DFT results

Q: What does vdW-DF2 give for SiH(NMe2)3 adsorbed on Ir(111), with a quarter layer of O in fcc hollows (2×2) (coverage 0.98 per nm², intact) (remark: not checked against measurements; at best metastable, as a reacted form is lower in r2SCAN+rVV10)?
A: The adsorption energy (negative if bound) is -1.32 eV.

Q: What does RPBE-D3//r²SCAN+rVV10 give for Ti(NMe2)4 adsorbed on Si(111), with one H on each top Si atom (molecular adsorbate, areal density 0.87 nm⁻²) (remark: not checked against measurements)?
A: The adsorption energy (negative if bound) is -0.55 eV.

Q: What does RPA@PBEsol//r²SCAN+rVV10 give for OH/Mo(110), clean surface (molecular adsorbate, areal density 0.89 nm⁻²) (remark: not checked against measurements)?
A: The adsorption energy (negative if bound) is -4.07 eV.

Task: estimate the vdW-DF2 result for HCl adsorbed on TiN(111), with a full layer of F in the places of the next N (coverage 1.08 per nm², intact) (remark: not checked against measurements; an idealized termination).
Answer: adsorption energy (negative if bound) -0.15 eV

Q: What does rev-vdW-DF2//r²SCAN+rVV10 give for SiH2Cl2 adsorbed on bare rutile TiO2(110) (coverage 0.87 per nm², intact) (remark: not checked against measurements; depends on the slab's thickness; at best metastable, as a reacted form is lower in r2SCAN+rVV10)?
A: The adsorption energy (negative if bound) is -0.69 eV.

Q: What does rev-vdW-DF2 give for Zr(NEtMe)4 adsorbed on bare CoSi2(111), ending in a Si-Co-Si trilayer (coverage 0.91 per nm², intact) (remark: not checked against measurements)?
A: The adsorption energy (negative if bound) is -3.38 eV.

Task: estimate the RPBE-D3//r²SCAN+rVV10 result for N2O on α-cristobalite SiO2(101) with 4.9 single silanols per nm² (molecular adsorbate, areal density 0.61 nm⁻²) (remark: the same calculation in r2SCAN+rVV10 missed its lab check).
Answer: adsorption energy (negative if bound) -0.20 eV

Task: estimate the r²SCAN+rVV10//rev-vdW-DF2 result for SiF4 adsorbed on Si-terminated IrSi(011) (axes b < a < c) (remark: the same calculation in rev-vdW-DF2 missed its lab check).
Answer: adsorption energy (negative if bound) -0.33 eV and formation energy (against HF(g), SiH4(g) and H2(g)) -5.87 eV

Q: What does r²SCAN+rVV10 give for NF3 adsorbed on a bare NiSi(010) slab, Pnma convention with the shortest lattice constant along b (molecular adsorbate, areal density 0.89 nm⁻²) (remark: not checked against measurements; the thin slab distorts; the surface is metastable, as it has a lower form; at best metastable, as a reacted form is lower in r2SCAN+rVV10)?
A: The adsorption energy (negative if bound) is -0.45 eV.

Task: estimate the rev-vdW-DF2 result for Al(CH3)2Cl on Al/Ir-terminated IrAl(110) (remark: this method missed its lab check).
Answer: adsorption energy (negative if bound) -1.93 eV and formation energy (against Al(s), CH4(g), HCl(g) and H2(g)) -1.78 eV

Task: estimate the rev-vdW-DF2//r²SCAN+rVV10 result for RuCp2 adsorbed on amorphous Si2N2O with 1.7 NH2, 3.4 OH and 3.4 NH per nm² (molecular adsorbate, areal density 0.85 nm⁻²) (remark: not checked against measurements; one small patch, and a learned potential made the glass; the surface is metastable, as it has a lower form).
Answer: adsorption energy (negative if bound) -0.66 eV

Q: What does ωB97M-V//r²SCAN+rVV10 give for EtOH adsorbed on amorphous Si3N4 with 4.3 NH2 and 4.3 NH per nm² (molecular adsorbate, areal density 0.86 nm⁻²) (remark: not checked against measurements; one small patch, and a learned potential made the glass; the surface is metastable, as it has a lower form)?
A: The adsorption energy (negative if bound) is -0.83 eV.

Q: What does rev-vdW-DF2 give for SiH3Cl adsorbed at the Ru/Si-terminated (110) face of CsCl-type RuSi (remark: this method missed its lab check; some starts fell apart, so it may be short-lived)?
A: The adsorption energy (negative if bound) is -1.68 eV and the formation energy (against SiH4(g), HCl(g) and H2(g)) is -2.44 eV.

Q: What does ωB97M-V//r²SCAN+rVV10 give for NH2 on chlorinated monoclinic HfO2(-111) with 2.3 terminal and 6.9 bridging Cl per nm² (molecular adsorbate, areal density 0.76 nm⁻²) (remark: not checked against measurements)?
A: The adsorption energy (negative if bound) is -0.73 eV.

Q: What does vdW-DF2 give for EtOH adsorbed on bare θ-TaN(0001), ending in Ta (coverage 1.12 per nm², intact) (remark: the same calculation in r2SCAN+rVV10 missed its lab check; the surface is metastable, as it has a lower form; at best metastable, as a reacted form is lower in r2SCAN+rVV10)?
A: The adsorption energy (negative if bound) is -0.86 eV.

Q: What does rev-vdW-DF2//r²SCAN+rVV10 give for CO/r-SnO2(110) (clean) (molecular adsorbate, areal density 0.78 nm⁻²) (remark: electrons probably enter the slab's conduction band, so it's sensitive to the cell and method; a lower structure may have been missed; depends on the slab's thickness; a bond of the surface opens)?
A: The adsorption energy (negative if bound) is -1.20 eV.